- bismuth telluride Bi₁₀Te₃ (R3̄m, #166): r2SCAN+rVV10 Bi 6s contribution to N(E_F) in states per eV per Bi atom 0.006, Bi 6p contribution to N(E_F) in states per eV per Bi atom 0.057, Te 5s contribution to N(E_F) in states per eV per Te atom 0.010, Te 5p contribution to N(E_F) in states per eV per Te atom 0.019